Calculated properties

formula & symmetry & system & functional & remark & result \\
\hline
AlTa3C & Cmcm & H interstitial (H_i) & DFT-r2SCAN & in a cell of 20 atoms & single-atom hydrogen binding energy in the host 0.11 eV; V(host + one H atom) − V(host) 1.4 Å³ \\
W7Mo & R-3m & interstitial H & DFT-r2SCAN & - & single-atom hydrogen binding energy in the host -0.78 eV; V(host + one H atom) − V(host) 2.8 Å³; net spin moment change of the simulation cell after inserting one hydrogen atom 0.00 μB \\
Mg6SrSi2 & C2/m & H interstitial (H_i) & DFT-r2SCAN & - & single-atom hydrogen binding energy in the host 0.24 eV; V(host + one H atom) − V(host) 2.9 Å³; net spin moment change of the simulation cell after inserting one hydrogen atom 0.00 μB \\
Sn2GaPd9 & I4mm & H interstitial (H_i) & DFT-r2SCAN & - & single-atom hydrogen binding energy in the host 0.04 eV; V(host + one H atom) − V(host) 1.9 Å³; net spin moment change of the simulation cell after inserting one hydrogen atom 0.00 μB \\
NbScP & Pnma & H interstitial (H_i) & DFT-r2SCAN & - & single-atom hydrogen binding energy in the host 0.77 eV; V(host + one H atom) − V(host) 1.9 Å³; net spin moment change of the simulation cell after inserting one hydrogen atom 0.00 μB \\
Be3Nb2Si & Fmmm & H interstitial (H_i) & DFT-r2SCAN & - & single-atom hydrogen binding energy in the host 0.13 eV; V(host + one H atom) − V(host) 1.0 Å³; net spin moment change of the simulation cell after inserting one hydrogen atom 0.00 μB \\
CaNiVO9P2 & Pnma & H interstitial (H_i) & r2SCAN+U & - & single-atom hydrogen binding energy in the host 0.48 eV; V(host + one H atom) − V(host) 5.1 Å³; net spin moment change of the simulation cell after inserting one hydrogen atom 1 μB \\
Sc5SbTe5 & C2/m & H interstitial (H_i) & r2SCAN+rVV10 & - & single-atom hydrogen binding energy in the host -0.59 eV; V(host + one H atom) − V(host) 5.6 Å³; net spin moment change of the simulation cell after inserting one hydrogen atom 0.00 μB \\
Nb3HfC4 & Pm-3m & H interstitial (H_i) & DFT-r2SCAN & - & single-atom hydrogen binding energy in the host -1.54 eV; V(host + one H atom) − V(host) 3.6 Å³; net spin moment change of the simulation cell after inserting one hydrogen atom 0.00 μB \\
Nb14S5 & Pnma & H interstitial (H_i) & DFT-r2SCAN & - & single-atom hydrogen binding energy in the host 0.28 eV; V(host + one H atom) − V(host) 1.6 Å³; net spin moment change of the simulation cell after inserting one hydrogen atom 0.00 μB \\
Ti8GaN4 & I4/m & H interstitial (H_i) & DFT-r2SCAN & - & single-atom hydrogen binding energy in the host 0.36 eV; V(host + one H atom) − V(host) 0.1 Å³; net spin moment change of the simulation cell after inserting one hydrogen atom 0.00 μB \\
Ta3Hf2Si4 & P41212 & H interstitial (H_i) & DFT-r2SCAN & - & single-atom hydrogen binding energy in the host -0.39 eV; V(host + one H atom) − V(host) 1.3 Å³; net spin moment change of the simulation cell after inserting one hydrogen atom 0.00 μB \\
Zr3YN4 & Pm-3m & H interstitial (H_i) & DFT-PBEsol & - & single-atom hydrogen binding energy in the host -1.34 eV; V(host + one H atom) − V(host) 3.3 Å³; net spin moment change of the simulation cell after inserting one hydrogen atom 0.00 μB \\
HfZrAs & Pnma & interstitial H & DFT-r2SCAN & - & single-atom hydrogen binding energy in the host 0.74 eV; V(host + one H atom) − V(host) 2.5 Å³; net spin moment change of the simulation cell after inserting one hydrogen atom 0.00 μB \\
CuGe12Si16P3 & P1 & H interstitial (H_i) & DFT-r2SCAN & may include the filling of a band & single-atom hydrogen binding energy in the host -0.60 eV \\
AlNb4C2 & Cmcm & H interstitial (H_i) & DFT-r2SCAN & - & single-atom hydrogen binding energy in the host 0.22 eV; V(host + one H atom) − V(host) 1.7 Å³; net spin moment change of the simulation cell after inserting one hydrogen atom 0.00 μB \\
MgHf3N4 & Pm-3m & interstitial H & DFT-PBEsol & - & single-atom hydrogen binding energy in the host -1.63 eV; V(host + one H atom) − V(host) 3.2 Å³; net spin moment change of the simulation cell after inserting one hydrogen atom 0.00 μB \\
GaTi3C2 MAX phase & - & H interstitial (H_i) & DFT-r2SCAN & - & single-atom hydrogen binding energy in the host -0.03 eV; V(host + one H atom) − V(host) 2.3 Å³; net spin moment change of the simulation cell after inserting one hydrogen atom 0.00 μB \\
Zr8N7 & C2/m & H interstitial (H_i) & DFT-r2SCAN & - & single-atom hydrogen binding energy in the host 0.36 eV; V(host + one H atom) − V(host) -0.4 Å³; net spin moment change of the simulation cell after inserting one hydrogen atom 0.00 μB \\
beta-Nb2C & P-31m & interstitial H & DFT-r2SCAN & - & single-atom hydrogen binding energy in the host 0.63 eV; V(host + one H atom) − V(host) 0.3 Å³; net spin moment change of the simulation cell after inserting one hydrogen atom 0.00 μB \\
fcc Ca & - & H interstitial (H_i) & DFT-r2SCAN & - & single-atom hydrogen binding energy in the host 1.60 eV; V(host + one H atom) − V(host) -4.0 Å³; net spin moment change of the simulation cell after inserting one hydrogen atom 1.01 μB \\
Hf4CN & I41md & H interstitial (H_i) & DFT-r2SCAN & - & single-atom hydrogen binding energy in the host 0.62 eV; V(host + one H atom) − V(host) -0.3 Å³; net spin moment change of the simulation cell after inserting one hydrogen atom 0.00 μB \\
Gd2Te3 & P-4m2 & interstitial H & DFT-r2SCAN & - & single-atom hydrogen binding energy in the host -0.79 eV; V(host + one H atom) − V(host) 0.7 Å³; net spin moment change of the simulation cell after inserting one hydrogen atom 0.00 μB \\
In3BiTe2 & I4/mmm & H interstitial (H_i) & r2SCAN+rVV10 & - & single-atom hydrogen binding energy in the host -0.85 eV; V(host + one H atom) − V(host) 10.7 Å³; net spin moment change of the simulation cell after inserting one hydrogen atom 0.00 μB \\